DFT results

r2SCAN meta-GGA run on amorphous InGaZnO4, Ga atom (neighbours O at 1.85, 1.93, 1.93, 1.96 and 2.09 Å; nearest metal Zn at 3.04 Å; 2.68 Å from the defect) at interstitial H (charge +1; as a hydroxyl; nearest metals In at 2.5 Å, Ga at 2.6 Å, Ga at 2.7 Å, Zn at 2.7 Å and In at 3.0 Å) (remark: not checked against measurements; a learned potential made the glass; without the cell's charged background, about 0.2 eV higher per unit of positive charge; with the core hole its sign may differ) finished: initial-state Ga 1s binding-energy shift (relative to its element's mean in the defect-free film) = -0.09 eV, initial-state Ga 1s binding-energy shift (relative to the same atom without the defect) = 0.59 eV